Computed values

Cd₃MgS₆Zn₂ (space group No. 8) / GGA-PBEsol / average volume per atom: 22.4 Å³ per atom
Al₅CuNi₂Ti₂ (space group No. 127) / r2SCAN meta-GGA / average volume per atom: 14.2 Å³ per atom